DFT results

Q: What does rev-vdW-DF2 give for the band of the wag of BH2 bonded to two Si (one mode per cell) at the reacting site after the step B2H6(g) → BH3* + BH3(g) (at the two atoms of one dimer (bare Si and bare Si)) on (2×1) Si(001) with H termination everywhere else (lateral cell size 2.4 nm²) (remark: the product may have lower forms)?
A: The ω_harm is 730 1/cm.

Q: What does rev-vdW-DF2 give for the band of the Si-O stretch of OH bonded to Si (mixed with the motion of the slab's own bonds; bend of OH bonded to Si; the lower in wavenumber of 2 such; one mode per cell) at the reacting site after the step O-H* + SiH3(NiPr2) → O-SiH3* + HNiPr2 on amorphous SiO₂ with a surface OH density of 4.1 nm⁻² (lateral cell size 1.5 nm²) (remark: such values missed their lab check in r2SCAN+rVV10; one small patch, and a learned potential made the glass; the product may have lower forms)?
A: The ω_harm is 911 1/cm.

Q: What does DFT (r2SCAN) give for a pair made of a C substitutional on Si and a Mg substitutional on Si in β-trisilicon tetranitride (charge 0, C1 symmetry, local vibrational mode: the 3rd highest of 4 found about its light atoms, mostly of atoms other than the defect's C, in a phonon gap) (remark: its lab check passed, but had no case like this; further local modes may be missing)?
A: The harmonic vibrational wavenumber is 784 1/cm and the harmonic vibrational wavenumber after ¹²C → ¹³C isotopic substitution of the defect's C is 782 1/cm.

Task: estimate the RPBE at r²SCAN's lattice result for a pair made of a Ti substitutional on Zr and an O self-interstitial in monoclinic zirconium(IV) oxide (charge 0, C1 symmetry, local vibrational mode: the only one, mainly a stretch of O-O) (remark: its lab check passed, but had no case like this; the structure may be metastable in r2SCAN).
Answer: harmonic vibrational wavenumber 863 1/cm

Q: What does DFT (r2SCAN) give for H in an interstitial position in germanium (at the measured lattice, charge +1, D3d symmetry, local vibrational mode: the highest of 2, an asymmetric Ge-H-Ge stretch) (remark: rough, as the stretch pulls hard on its neighbours)?
A: The harmonic vibrational wavenumber is 1948 1/cm, the vibrational wavenumber in the harmonic approximation using a cell with 64 sites and a single k point is 1939 1/cm and the harmonic frequency with the defect's H replaced by D is 1381 1/cm.

Q: What does r²SCAN+rVV10 give for the band of the O-H stretch of OH bonded to two Al (the lower in wavenumber of 2 such; one mode per cell) at the reacting site before the step O-H* + MoCl5 → O-MoCl4* + HCl on hydroxylated alpha-Al₂O₃ (0001) carrying 15.3 × 10¹⁴ bridging OH/cm² (lateral cell size 1.4 nm²) (remark: such values missed their lab check in r2SCAN+rVV10)?
A: The ω_harm is 3805 1/cm, the anharmonic wavenumber estimated from a Morse potential is 3618 1/cm and the harmonic frequency of the deuterated isotopologue (D replacing H) is 2768 1/cm.

Q: What does DFT (PBEsol) give for the band of the antisymmetric Hf-O stretch of O bonded to two Hf (mixed with the antisymmetric Hf-O stretch of O bonded to three Hf; one mode per cell) at the reacting site after the step O-H* + O-HfCl3* → (O)2HfCl2* + HCl (earlier: HfCl4 binds at O-H and loses Cl as HCl) on hydroxylated monoclinic HfO2(-111), with 2.3 terminal OH and 2.3 bridging OH per nm² (1.3 nm² cell) (remark: such values missed their lab check in r2SCAN+rVV10; the product may have lower forms)?
A: The ω_harm is 804 1/cm.

Task: estimate the DFT (r2SCAN) result for a pair made of N in an interstitial position and O in an interstitial position in 4H-carborundum (4H polytype, charge -1, Cs symmetry, local vibrational mode: the 3rd highest of 5) (remark: may lie within the host's longitudinal optical band).
Answer: harmonic vibrational wavenumber 1013 1/cm, harmonic vibrational frequency with the defect's ¹⁴N replaced by ¹⁵N 1008 1/cm, harmonic vibrational frequency with ¹⁸O substituted for ¹⁶O at the defect O atom 993 1/cm and harmonic vibrational frequency with carbon-13 substituted for carbon-12 at a neighbouring site 1.42 Å from the defect's nitrogen atom 999 1/cm